Crystal	System	Method	Arithmetic mean of the Voigt and Reuss shear moduli [GPa]	E_VRH [GPa]	νH	Longitudinal wave velocity of the polycrystalline aggregate [km s⁻¹]	Transverse elastic wave velocity in the polycrystal [km s⁻¹]	measured
cotunnite (plumbous chloride)	at 4 GPa	PBEsol	16.63	45.33	0.363	3.405	1.580	PbCl2 (orthorhombic, Pnma) at ambient pressure: shear modulus 10.24 GPa (298 K, Hill average of single-crystal constants, Brillouin scattering elastic constants), Poisson's ratio 0.342 (298 K, Hill average of single-crystal constants, Brillouin scattering elastic constants), longitudinal speed of sound 2.698 km/s (single crystal, 298 K, isotropic Hill average from single-crystal elastic constants, Brillouin scattering), transverse speed of sound 1.323 km/s (single crystal, 298 K, isotropic Hill average from single-crystal elastic constants, Brillouin scattering)